DFT-PBEsol predicts that BaFe2S3 (Cmcm) has a density of states within about 0.4 eV of the Fermi level of 0.607 states/eV per atom.
DFT (LDA) gives rock-salt ZrS (Fm-3m) (remark: without LO-TO splitting) a top optical phonon of 271 cm-1.
MACE-MPA-0 (machine-learned potential) predicts that Na3AlCSe (Ima2) (remark: without LO-TO splitting) has a top optical phonon of 623 cm-1.
DFT-PBEsol gives Li2 Pd7 Pt7 (Cm) (remark: doubtful: it includes the strain energy of another functional's geometry) an energy of formation of -0.20 eV/atom.